Computed values

Q: What does r²SCAN on HSE06 geometries give for B on Si's site next to Cl on C's site in 4H-SiC in P63mc (4H polytype, charge -1, spin 1/2, on the hexagonal site of C and the quasi-cubic site of Si, about C1 symmetry, nucleus: Si with 4 C at 1.88 to 1.90 Å, 2.67 Å from the atom with the most spin)?
A: The Voronoi spin population of the atom is 0.059 electrons.

Q: What does HSE06 hybrid DFT give for C on Ge's site next to interstitial H in diamond-cubic Ge in Fd-3m (at the measured lattice, charge 0, spin 1/2, about C3v symmetry, nucleus: Ge with 1 H at 2.17 Å and 3 Ge at 2.41 to 2.42 Å, with the most spin)?
A: The Voronoi spin population of the atom is 0.444 electrons, the net s-electron spin within the atom's projector augmented-wave sphere is 0.026 electrons, the PAW-sphere p spin population of the atom is 0.267 electrons and the atomic d spin population ρ_d (PAW sphere) is -0.001 electrons.

Task: estimate the DD-PBE0 on HSE06 geometries result for In on Hf's site next to Nb on Hf's site in monoclinic HfO2 in P21/c (charge -1, spin 1/2, about C1 symmetry, nucleus: Nb with 7 O at 1.94 to 2.27 Å, part of the defect and with the most spin).
Answer: Voronoi spin population of the atom 0.768 electrons

Task: estimate the r²SCAN on HSE06 geometries result for a N–Si defect pair (N_P–Si_Ga) in zinc-blende GaP in F4̄3m, no. 216 (charge 0, spin 1/2, about Cs symmetry, nucleus: Ga with 4 P at 2.35 to 2.41 Å, 4.07 Å from the atom with the most spin, mean of 2 alike) (remark: probably depends on the cell's size).
Answer: Voronoi spin population of the atom 0.026 electrons

Task: estimate the PBEsol on HSE06 geometries result for an Al–Y defect pair (Al_La–Y_La) in A-La₂O₃ (charge -1, spin 1/2, about Cs symmetry, nucleus: La with 7 O at 2.34 to 2.74 Å, 3.98 Å from the atom with the most spin, mean of 2 alike).
Answer: Voronoi spin population of the atom 0.008 electrons

Task: estimate the DD-PBE0 on HSE06 geometries result for an Al–Ti defect pair (Al_Zr–Ti_Hf) in HfZrO₄ in Pc, no. 7 (polar orthorhombic phase, Hf and Zr in alternate (001) planes, charge -2, spin 1/2, about C1 symmetry, nucleus: Ti with 6 O at 2.02 to 2.20 Å, part of the defect and with the most spin).
Answer: Voronoi spin population of the atom 0.892 electrons

Task: estimate the HSE06 hybrid DFT result for Tc on the Sn site (Tc_Sn) in rutile SnO₂ (charge 0, spin 3/2, about D2h symmetry, nucleus: Sn with 6 O at 2.06 to 2.07 Å, 3.71 Å from the atom with the most spin, mean of 4 alike, the lower in isotropic coupling's size of 2 such).
Answer: Voronoi spin population of the atom 0.003 electrons, net s-electron spin within the atom's projector augmented-wave sphere 0.002 electrons, PAW-sphere p spin population of the atom 0.002 electrons and atomic d spin population ρ_d (PAW sphere) 0.001 electrons

Task: estimate the DD-PBE0 on HSE06 geometries result for a Rh interstitial (Rhᵢ) in β-Si₃N₄ in P6₃/m, no. 176 (charge +1, spin 1, about S6 symmetry, nucleus: Si with 4 N at 1.71 to 1.76 Å, 2.81 Å from the atom with the most spin, mean of 6 alike).
Answer: Voronoi spin population of the atom -0.003 electrons

Q: What does HSE06 hybrid DFT give for Al on Si's site next to Au on Si's site in diamond cubic Si in Fd-3m (charge 0, spin 1, about C3v symmetry, nucleus: Si with 4 Si at 2.35 to 2.36 Å, 5.94 Å from the atom with the most spin, mean of 6 alike) (remark: the ground state is unsure)?
A: The Voronoi spin population of the atom is 0.031 electrons, the net s-electron spin within the atom's projector augmented-wave sphere is 0.002 electrons, the PAW-sphere p spin population of the atom is 0.013 electrons and the atomic d spin population ρ_d (PAW sphere) is 0.001 electrons.

Task: estimate the PBEsol on HSE06 geometries result for Sc on Al's site in α-Al2O3 in R-3c (charge -1, spin 1/2, about C1 symmetry, nucleus: Sc with 6 O at 2.04 to 2.19 Å, part of the defect and with the most spin).
Answer: Voronoi spin population of the atom 0.489 electrons

Task: estimate the HSE06 hybrid DFT result for a F–P defect pair (F_O–P_Si) in zircon-type HfSiO₄ (charge +1, spin 1/2, about Cs symmetry, nucleus: F with 2 Hf at 2.08 to 2.22 Å and 1 O at 2.38 Å, part of the defect, 2.62 Å from the atom with the most spin) (remark: this charge is never the stable one).
Answer: Voronoi spin population of the atom 0.000 electrons

Task: estimate the PBEsol on HSE06 geometries result for a C–Mg defect pair (C_O–Mg_Zr) in monoclinic ZrO₂ in P2₁/c, no. 14 (charge 0, spin 1, on the O site with 3 Zr at a mean 2.09 Å, about C1 symmetry, nucleus: Mg with 6 O at 2.00 to 2.34 Å and 1 C at 2.40 Å, part of the defect, 2.4 Å from the atom with the most spin).
Answer: Voronoi spin population of the atom 0.024 electrons